First-principles data

Q: What does B3LYP-D4/C-PCM give for the second intermediate in the aqueous cleavage of the Si-O bond of Si(OSiH3)3-OH (a cluster model of SiO2) by water (helped by ethylenediamine) (3 further explicit waters, etchant at 1 mol/L, associative path; at this point: adduct)?
A: The Si-O distance (bond to the leaving group) is 1.678 Å.